Calculated properties

Calculations on LiCa3SiS3 (I-43m) with r2SCAN meta-GGA yield a shear modulus μ of 32 GPa and a tensile modulus of 80 GPa.
Calculations on Ta3W3Re2C5N3 (Pmm2) with r2SCAN meta-GGA yield a shear modulus μ of 283 GPa and a tensile modulus of 684 GPa.
Calculations on Pt19Ag6Au5B4 (P1) with r2SCAN meta-GGA yield a shear modulus μ of 36 GPa and a tensile modulus of 102 GPa.
With r2SCAN+rVV10, we obtain for ordered K0.5Li0.5YGeS3 (P21/m) a shear modulus μ of 16 GPa and a tensile modulus of 42 GPa.